NaClF₂ (101̄0) in R3̄m, No. 166, 8.6 Å film
functional: DFT-LDA
ionization energy: 6.90 eV

Rh2CuAl8 in C2/m, (010) surface, 13.6 Å film
functional: PET-MAD-S 1.6 (machine-learned potential)
γ_surf: 1.16 J/m^2

PtRh₂Y₅ in Fmmm, No. 69, Yᵢ⁰, 32-atom cell, from the pure elements
functional: PET-MAD-S 1.6 (machine-learned potential)
remark: doubtful: it relaxed to a cell whose proportions differ from the given one's by over 8%
formation energy: 2.16 eV

Zr₅HfB₃N₂ in Cm, No. 8
functional: r²SCAN
crystal density: 7.135 g cm⁻³
nearest-neighbor distance averaged over all atoms: 2.315 Å
a-axis lattice constant: 5.870 Å
cell length b: 10.09 Å
c-axis lattice parameter: 5.806 Å
lattice angle β of the conventional cell: 109.8 deg

Pd₂LaSb₂ in Cmme, No. 67
functional: GGA-PBEsol
density of states within about 0.4 eV of the Fermi energy: 0.400 states/eV per atom

alpha-GeSe in Pnma, Fe substituting for Ge, 1 in 16
functional: SOGGA11
theoretical electronic gap between occupied and empty levels: 0.120 eV

delafossite CuGaO2 in R-3m, Hg substituting for Ga, 14.3% Hg
functional: r²SCAN
a-axis lattice constant: 3.049 Å
c-axis lattice parameter: 17.20 Å
⟨d⟩ from the doped site to its 6 NNs: 2.311 Å
relative change in volume per atom: 5.118 %

Al₃Ga₂In₂N₇ in R3m, No. 160, V_In⁰ (site 1 of 2), 42-atom cell
functional: r2SCANh
theoretical maximum bandgap in the neighbourhood of the Fermi energy: 0.690 eV
theoretical electronic gap between occupied and empty levels: 0.690 eV
net spin magnetisation per cell: 3 Bohr magnetons
maximum spin magnetic moment on a single atom: 0.624 Bohr magnetons